Crystal & Space group & System & Functional & Remark & Result \\
\hline
BaMgAu & P6̄m2 & potassium replacing barium (K_Ba), 1 in 8 & HSE06 & - & near-Fermi-level density of states (DOS, window half-width ≈ 0.4 eV) 0.610 states/eV per atom \\
Nb4ZnSi & P4/mcc & (101) surface, 7.8 Å film & PET-OMAD-S (machine-learned potential) & - & γ_surf 2.36 J m⁻² \\
Hf₄RhCu & P4/mmm & - & GGA-PBEsol & - & near-Fermi-level density of states (DOS, window half-width ≈ 0.4 eV) 0.702 states/eV per atom \\
KRhSe2 & R-3m & (11-20) surface, 7.7 Å film & r²SCAN & - & E_vac − E_CBM 3.28 eV \\
La2AsTe & R-3m & neutral H interstitial, 28-atom cell, from the pure elements & optB86b-vdW & doubtful: it includes the strain energy of another functional's geometry & E_form -0.16 eV \\
RbLi2BiCl6 & R-3 & - & HSE06 & - & calculated minimum vertical band gap 4.807 eV \\
Rh₂Ni₂AsP & P4mm & neutral missing arsenic atom (V_As), 24-atom cell, from the pure elements & GGA-PBEsol & - & E_form 3.55 eV \\
ZrOTe & P4/nmm & ultrathin sheet, 2 layers & r²SCAN+D3(BJ) & - & calculated minimum vertical band gap 1.191 eV \\